formula  symmetry  system  functional  remark  result
WMo3  R-3m  -  rSCAN  -  electronic density of states near the Fermi level (within about 0.2 eV) 0.531 states/eV per atom; Fermi velocity averaged over the Fermi surface 8.040 10⁵ m/s
LiMnAs  P4/nmm  (100) surface, 5.7 Å film  DFT (PBE)  not the ground state; doubtful: it includes the strain energy of another functional's geometry  surface energy σ 0.65 J m⁻²